{"compound": "triclinic H2GaBr5", "space_group": "No. 1", "method": "rev-vdW-DF2", "remark": "doubtful", "reciprocal of the direction-averaged inverse hole effective mass [m0]": 1.399}
{"compound": "orthorhombic Mg2GeO4", "space_group": "No. 36", "method": "PBEsol", "reciprocal of the direction-averaged inverse hole effective mass [m0]": 1.718}
{"compound": "rhombohedral NaLaLiInCl6", "space_group": "No. 146", "method": "MS0", "reciprocal of the direction-averaged inverse hole effective mass [m0]": 4.016}
{"compound": "trigonal HgMn3Se3Te", "space_group": "No. 156", "method": "r2SCAN", "remark": "not the ground state", "reciprocal of the direction-averaged inverse hole effective mass [m0]": 0.200, "maximum local spin moment [μ_B]": 4.568}
{"compound": "Pb2CdS2Se", "space_group": "P-3m1", "method": "GLLB-SC", "reciprocal of the direction-averaged inverse hole effective mass [m0]": 0.529}
{"compound": "KNa2MgH5", "space_group": "Immm", "method": "PBEsol", "reciprocal of the direction-averaged inverse hole effective mass [m0]": 0.983, "VRH shear modulus G [GPa]": 19.44, "Young's modulus (Voigt–Reuss–Hill average) [GPa]": 46.89, "Hill-averaged Poisson ratio": 0.206, "longitudinal wave velocity of the polycrystalline aggregate [km s⁻¹]": 5.860}
{"compound": "tetragonal RbNaZnO2", "space_group": "No. 107", "method": "HSE06", "remark": "doubtful", "reciprocal of the direction-averaged inverse hole effective mass [m0]": 2.207}
{"compound": "rhombohedral CsScSe2", "space_group": "No. 166", "method": "LAK", "reciprocal of the direction-averaged inverse hole effective mass [m0]": 0.460}